Computed values

[r²SCAN] CuIrS2 (R-3m), (11-20) surface plane, 10.7 Å thick layer: mean distance to the nearest neighbour = 2.188 Å, distance between the film's outermost nuclei = 8.795 Å, shortest distance between two atoms = 2.129 Å
[GGA-PBEsol] Ag3ZnIn8, thin film exposing the (111) face, thickness ≈ 11 Å, Sn substituted for the outermost In: mean distance to the nearest neighbour = 2.813 Å, height between the outermost atoms = 9.394 Å, distance from a replaced site to the nearest atom of the rest of the film = 2.750 Å